DFT-HSE06 run on FePt2(110) surface in I4/mmm, 9.6 Å thick film (remark: doubtful: it includes the strain energy of another functional's geometry) finished: surface energy = 2.00 J/m²
DFT-r2SCAN run on BeZn2Se2Te(11-20) surface in P3m1, 4.0 Å thick film finished: surface energy = 0.33 J/m²
DFT (LDA) run on Cs2TlCl5(100) surface in I4mm, 19.3 Å thick film (remark: doubtful: it includes the strain energy of another functional's geometry) finished: surface energy = 0.16 J/m²
DFT-PBEsol run on SrZnO2(100) surface in Pnma, 11.6 Å thick film (remark: doubtful: the cells may differ in a second way, such as a distortion that only some of them made, so their differences needn't come from the stated change) finished: surface energy = 1.16 J/m²
DFT (LDA) run on MgGaNO(100) surface in Pca2_1, 5.6 Å thick film (remark: doubtful: it includes the strain energy of another functional's geometry) finished: surface energy = 1.63 J/m²
vdW-DF3-opt2 run on CaGeO3(11-20) surface in R-3, 7.7 Å thick film (remark: doubtful: it includes the strain energy of another functional's geometry) finished: surface energy = 0.99 J/m²
EAM (force field) run on Ti5Co3Al2(110) surface in P4/mmm, 6.1 Å thick film finished: surface energy = 1.45 J/m²
DFT-r2SCAN run on BaHg2(110) surface in Imma, 8.6 Å thick film finished: surface energy = 0.58 J/m²
DFT-r2SCAN run on SrAuP in Immm, (100) surface, 4.3 Å film finished: surface energy = 0.84 J/m²
DFT-r2SCAN run on CrIrCo2(001) surface in Cmcm, 6.0 Å thick film (remark: doubtful: it includes the strain energy of another functional's geometry) finished: surface energy = 2.77 J/m²
DFT (LDA) run on Mg4CuGa in C2/c, (001) surface, 9.5 Å film (remark: doubtful: it includes the strain energy of another functional's geometry) finished: surface energy = 1.11 J/m²
MACE-MPA-0 (machine-learned potential) run on SrAuAg(11-20) surface in P-6m2, 11.8 Å thick film finished: surface energy = 0.60 J/m²
DFT-r2SCAN run on MgHg2Zn2Te5(11-20) surface in R3m, 8.9 Å thick film finished: surface energy = 0.22 J/m²
r2SCAN+SOC run on Ti4MoIr3(100) surface in I4/mmm, 10.9 Å thick film (remark: doubtful: it includes the strain energy of another functional's geometry) finished: surface energy = 2.38 J/m²
DFT-PBEsol run on ScZrRuAg(110) surface in P4mm, 9.0 Å thick film finished: surface energy = 1.56 J/m²
DFT-r2SCAN run on Ba3MgAg2(110) surface in P4/mmm, 11.4 Å thick film finished: surface energy = 0.42 J/m²
DFT-HSE06 run on Ba2AuN2(010) surface in C2/c, 8.5 Å thick film (remark: doubtful: it includes the strain energy of another functional's geometry) finished: surface energy = 0.39 J/m²
DFT-HSE06 run on Li2ZrO3 in Cmmm, (010) surface, 4.7 Å film finished: surface energy = 0.62 J/m²
DFT (LDA) run on PdNi3 in R-3m, (11-20) surface, 5.1 Å film (remark: doubtful: it includes the strain energy of another functional's geometry) finished: surface energy = 2.83 J/m²
optB88-vdW run on TiIrZn2(110) surface in F-43m, 12.9 Å thick film (remark: doubtful: it includes the strain energy of another functional's geometry) finished: surface energy = 1.59 J/m²
DFT-PBEsol run on TiSnS2Se2(110) surface in Imm2, 5.1 Å thick film finished: surface energy = 0.31 J/m²
DFT (LDA) run on Ni3Al(001) surface in Pmmn, 8.6 Å thick film (remark: doubtful: it includes the strain energy of another functional's geometry) finished: surface energy = 2.38 J/m²
GAM run on Mg3HfNi4(110) surface in P4/mmm, 10.9 Å thick film (remark: doubtful: it includes the strain energy of another functional's geometry) finished: surface energy = 1.64 J/m²
DFT (LDA) run on ScGeTaO6(100) surface in P4_2nm, 9.3 Å thick film (remark: doubtful: it includes the strain energy of another functional's geometry) finished: surface energy = 1.48 J/m²
DFT-PBEsol run on LaAg2Al2(100) surface in P4/nmm, 13.2 Å thick film finished: surface energy = 1.25 J/m²
DFT-HSE06 run on ScWN3(010) surface in P2_1/m, 5.2 Å thick film finished: surface energy = 1.58 J/m²
DFT-PBEsol run on Nb5CrMn4(110) surface in P4/mmm, 8.6 Å thick film finished: surface energy = 2.86 J/m²
SG4 run on CaBi(10-10) surface in P6_3/mmc, 8.4 Å thick film (remark: doubtful: it includes the strain energy of another functional's geometry) finished: surface energy = 0.53 J/m²
DFT-PBEsol run on BaDy2NiO5 in Immm, (100) surface, 7.5 Å film finished: surface energy = 1.17 J/m²
PET-OMAD-S (machine-learned potential) run on BaPd2InGe(100) surface in P4/nmm, 4.5 Å thick film finished: surface energy = 0.71 J/m²
DFT-r2SCAN run on Ti2Au(001) surface in I4/mmm, 16.7 Å thick film finished: surface energy = 2.95 J/m²
DFT-HSE06 run on CsRb4Br5(001) surface in I4/mmm, 17.3 Å thick film finished: surface energy = 0.10 J/m²